formula  space group  theory  density of states at the Fermi level [per eV per atom]
orthorhombic ZrMnP (zirconium manganese phosphide)  Pnma  r²SCAN  0.27
tetragonal Mg-Zn-In compound Mg<sub>5</sub>ZnIn  P4/mmm  r²SCAN  0.37
tetragonal Ta-Fe-Ru compound Ta<sub>3</sub>Fe<sub>2</sub>Ru  P4/mmm  r²SCAN  0.58
cubic Mg-Au-In compound MgAuIn  F-43m  r²SCAN  0.38
TiNbSnC  P63mc  r²SCAN  0.60
cubic ordered Hf<sub>0.125</sub>Ti<sub>0.875</sub>N  Fm-3m  r²SCAN  0.43
triclinic Cu-Au compound Cu<sub>5</sub>Au<sub>4</sub>  P-1  r²SCAN  0.28
orthorhombic YZr<sub>3</sub>N<sub>4</sub> (yttrium zirconium nitride)  Cmmm  r²SCAN  0.29
orthorhombic Ca-Au-In compound Ca<sub>2</sub>Au<sub>3</sub>In<sub>5</sub>  Cmc2<sub>1</sub>  r²SCAN  0.40
U2Am3O10  C2/m  r²SCAN+U  0.44
rhombohedral Hf-Cu-Al compound Hf<sub>2</sub>CuAl<sub>3</sub>  R-3m  r²SCAN  0.58
orthorhombic Sr-Au-Bi compound Sr<sub>6</sub>Au<sub>5</sub>Bi  Cmmm  r²SCAN  0.55
cubic Sr-Ni-Cu compound Sr<sub>3</sub>Ni<sub>4</sub>Cu<sub>4</sub>  I-43m  r²SCAN  0.16
cubic Sc-Co-Ni compound Sc<sub>2</sub>CoNi  Fm-3m  r²SCAN  0.35
orthorhombic La-Rh-Au compound La<sub>2</sub>RhAu<sub>3</sub>  Pmm2  r²SCAN  0.54
cubic Mo-Cr compound MoCr  Pm-3m  r²SCAN  0.51